First-principles data

Formula; Case; Functional; Remark; Conversion reaction energy [eV]
bare beta-Ga2O3(010); reaction Ga* + WCl6(g) → [1 W in Ga's place, with 3 Cl adsorbed]* + GaCl3(g) at a top Ga atom (originally bonded to 3 O), in-plane supercell area: 1.37 nm2; r²SCAN+rVV10; "not checked against measurements; the surface is metastable, as it has a lower form"; -6.11